Simulation summary

At the HISS level, Ir4CuAl5 (No. 123) shows a density of states within about 0.2 eV of the Fermi energy of 0.155 states/eV per atom. According to DFT-r2SCAN, Ni3AsS (Pmc21) has a density of states within about 0.2 eV of the Fermi energy of 0.702 states/eV per atom. According to DFT-r2SCAN, Au2Zn2In(100) (No. 127) (slab thickness = 7.8 Å) has a density of states within about 0.2 eV of the Fermi energy of 0.333 states/eV per atom. According to DFT-HSE06, PdNiAuIn2 (P3m1) has a density of states within about 0.2 eV of the Fermi energy of 0.333 states/eV per atom. At the r2SCAN-L level, TiPd4 (No. 87) shows a density of states within about 0.2 eV of the Fermi energy of 0.980 states/eV per atom. At the WC level, BaYIn2(110) (No. 123) (slab thickness = 13.8 Å) shows a density of states within about 0.2 eV of the Fermi energy of 0.804 states/eV per atom. According to HISS, the (10-11) surface of Pd2AuBi4 (R-3m) (7.8 Å film) has a density of states within about 0.2 eV of the Fermi energy of 0.232 states/eV per atom. At the DFT-PBEsol level, CoCu4Al5(100) (No. 12) (slab thickness = 10.0 Å) (remark: doubtful) shows a density of states within about 0.2 eV of the Fermi energy of 0.449 states/eV per atom. At the DFT-HSE06 level, TiCu2(10-10) (No. 194) (slab thickness = 8.3 Å) shows a density of states within about 0.2 eV of the Fermi energy of 0.382 states/eV per atom, a spin polarization around the Fermi energy of -3.06 % and a largest local spin magnetic moment μ_spin of 1.551 Bohr magnetons. At the DFT-HSE06 level, a sheet of Ni5GeS2 (I4/mmm) (2 layers) shows a density of states within about 0.2 eV of the Fermi energy of 0.420 states/eV per atom. According to MS1, the (100) surface of LaFeCN (P4/nmm) (7.2 Å film) has a density of states within about 0.2 eV of the Fermi energy of 0.462 states/eV per atom. According to DFT (LDA), SrPtSb (No. 187) has a density of states within about 0.2 eV of the Fermi energy of 0.510 states/eV per atom and a Fermi velocity averaged over the Fermi surface of 5.983 10⁵ m/s. At the HISS level, TiMn2Ga5 (No. 139) shows a density of states within about 0.2 eV of the Fermi energy of 0.193 states/eV per atom, a spin polarization around the Fermi energy of -24.40 % and a largest local spin magnetic moment μ_spin of 3.666 Bohr magnetons. At the DFT-PBEsol level, Sr2AuIn3(010) (No. 8) (slab thickness = 4.9 Å) shows a density of states within about 0.2 eV of the Fermi energy of 0.783 states/eV per atom. According to r2SCAN+rVV10, InGaPSb (P3m1) has a density of states within about 0.2 eV of the Fermi energy of 0.128 states/eV per atom. At the DFT-r2SCAN level, the (11-20) surface of Co2Ag3Cu (P3m1) (6.7 Å film) shows a density of states within about 0.2 eV of the Fermi energy of 0.468 states/eV per atom, a spin polarization around the Fermi energy of -35.37 % and a largest local spin magnetic moment μ_spin of 2.102 Bohr magnetons.